Simulation summary

We ran MACE-MPA-0 (machine-learned potential) on tetragonal NbAlN (niobium aluminum nitride) (P4/nmm, no. 129) and found that its heat of formation is -0.7 eV atom⁻¹.